Simulation summary

[r²SCAN+rVV10] Ti5Cu13Te11Se5 (space group P1, triclinic): ΔH_f = -0.5 eV atom⁻¹
[r²SCAN] Bi2OCl3F (space group P-1, triclinic): ΔH_f = -1.5 eV atom⁻¹
[r²SCAN] Ga3InO3N2 (space group P6_3mc, hexagonal): ΔH_f = -1.3 eV atom⁻¹
[GGA-PBE] NbTiO4 (space group Cmmm, orthorhombic): ΔH_f = -2.8 eV atom⁻¹
[r²SCAN+rVV10] yttrium antimonide (space group P6_3/mmc, hexagonal): ΔH_f = -1.3 eV atom⁻¹; vs experimental value: YSb (NaCl type, Fm-3m): formation enthalpy = -50 kcal/mol
[r²SCAN] alpha-Sr2VO4 (space group I4/mmm): ΔH_f = -3.0 eV atom⁻¹
[r²SCAN+U] MoSi2O5(AsO4) (space group Ccce): ΔH_f = -2.3 eV atom⁻¹
[r²SCAN] Sn2ZnSm (space group P4/nmm, tetragonal): ΔH_f = -0.5 eV atom⁻¹
[r²SCAN] FeWB (space group Pnma, orthorhombic), spin polarisation off: ΔH_f = -0.2 eV atom⁻¹
[r²SCAN] Rb5IO6 (space group C2/m): ΔH_f = -1.3 eV atom⁻¹
[r²SCAN] Pd3AuS4 (space group P42/m): ΔH_f = -0.4 eV atom⁻¹
[r²SCAN] Pt2ScB (space group P6_222, hexagonal): ΔH_f = -1.0 eV atom⁻¹
[r²SCAN+rVV10] Cd2BaAs2 (space group I4/mmm, tetragonal): ΔH_f = -0.7 eV atom⁻¹
[r²SCAN] VMn2O4 (space group Cm, monoclinic): ΔH_f = -2.2 eV atom⁻¹
[r²SCAN] AlAcSm (space group Pnma, orthorhombic): ΔH_f = -0.2 eV atom⁻¹
[r²SCAN] Nb2Hf2Mg3S8 (space group Cm, monoclinic): ΔH_f = -1.5 eV atom⁻¹